Calculated properties

We ran GGA-PBE on a neutral Te vacancy (next to 3 Ti) in a sheet of TiZrPTe2 (35-atom cell) (remark: doubtful) and found that its work function is 4.89 eV.
When a sheet of Mg2SiSe6S [R3] (3 layers) is calculated with PBE+D3(BJ) (remark: doubtful), the work function is 5.02 eV.
We ran GGA-PBE on a film with its surfaces parallel to the (101) planes of Ni-Fe compound NiFe (film thickness ~10 Å, {111}-oriented with respect to the parent cubic axes) and found that its work function is 4.88 eV.
When the (11-20) surface of AlBNSb [R3m] (8.5 Å film) is calculated with GGA-PBEsol, the work function is 4.30 eV.